Computed values

Mg4CdS5 [Cm], neutral S vacancy (site 3 of 5), 30-atom cell by PBE => mean outward NN displacement Δr around the defect -0.183 Å, maximum displacement of a host atom from its unrelaxed position 0.254 Å
Cd3S2Se [#8], neutral missing selenium atom (site 1 of 2), 36-atom cell by PBEsol => mean outward NN displacement Δr around the defect -0.361 Å, maximum displacement of a host atom from its unrelaxed position 0.719 Å
Sn2Ge3Si7 [P3m1], neutral Ge vacancy (site 1 of 3), 36-atom cell by r²SCAN => mean outward NN displacement Δr around the defect -0.261 Å, maximum displacement of a host atom from its unrelaxed position 0.604 Å
GaIn2As3 [#8], neutral missing indium atom, 30-atom cell by r²SCAN => mean outward NN displacement Δr around the defect -0.223 Å, maximum displacement of a host atom from its unrelaxed position 0.344 Å
MoWSSe3 [#8], neutral tungsten-on-molybdenum antisite defect (next to 3 S and 3 Se), 24-atom cell by PBE+D3(BJ) => mean outward NN displacement Δr around the defect 0.001 Å, maximum displacement of a host atom from its unrelaxed position 0.006 Å
AlFeBi2O6 [#146], neutral missing bismuth atom (site 1 of 2), 30-atom cell by PBE => mean outward NN displacement Δr around the defect 0.145 Å, maximum displacement of a host atom from its unrelaxed position 0.354 Å
ZrGe3O8 [#47], neutral missing oxygen atom (site 1 of 4), 36-atom cell by PBEsol => mean outward NN displacement Δr around the defect 0.050 Å, maximum displacement of a host atom from its unrelaxed position 0.448 Å
RbCs5Cl6 [#164], neutral missing cesium atom (site 1 of 3), 36-atom cell by PBEsol => mean outward NN displacement Δr around the defect 0.196 Å, maximum displacement of a host atom from its unrelaxed position 0.196 Å
Cs3RbF4 [Pm-3m], neutral F vacancy (next to 6 Cs), 32-atom cell by r²SCAN => mean outward NN displacement Δr around the defect 0.081 Å, maximum displacement of a host atom from its unrelaxed position 0.081 Å
WNbSe2Te2 [#156], neutral niobium-on-tungsten antisite defect, 24-atom cell by PBE+D3(BJ) => mean outward NN displacement Δr around the defect 0.028 Å, maximum displacement of a host atom from its unrelaxed position 0.040 Å
Ta2Si [I4/mcm], neutral Ta vacancy, 24-atom cell by PBEsol => mean outward NN displacement Δr around the defect -0.021 Å, maximum displacement of a host atom from its unrelaxed position 0.180 Å
SnGePAs [Cm], neutral Sn-on-P antisite, 36-atom cell by PBEsol => mean outward NN displacement Δr around the defect 0.192 Å, maximum displacement of a host atom from its unrelaxed position 0.455 Å
AlInO3 [#155], neutral missing aluminum atom, 40-atom cell by PBE => mean outward NN displacement Δr around the defect 0.244 Å, maximum displacement of a host atom from its unrelaxed position 0.287 Å
KRb2Au3Sb2 [R-3m], neutral Au vacancy, 32-atom cell by PBEsol => mean outward NN displacement Δr around the defect 0.327 Å, maximum displacement of a host atom from its unrelaxed position 0.514 Å
AlGaN2 [#156], neutral missing aluminum atom, 36-atom cell by PBE => mean outward NN displacement Δr around the defect 0.242 Å, maximum displacement of a host atom from its unrelaxed position 0.258 Å
AlGaInScO6 [#146], neutral indium-on-gallium antisite defect, 40-atom cell by PBEsol => mean outward NN displacement Δr around the defect 0.113 Å, maximum displacement of a host atom from its unrelaxed position 0.167 Å